Computed values

When a substitutional antimony impurity at the lead site (Sb_{Pb}) in laurionite-type HPbOI (with 12.5% antimony) is calculated with PBEsol, the net spin moment of the cell is 1 μB and the largest spin moment on one atom is 0.170 μB.
We ran MEAM (force field) on the (10-11) surface plane of CaMg3 in P6_3/mmc, hexagonal (d_slab = 15.7 Å) and found that its surface energy is 0.6 J/m².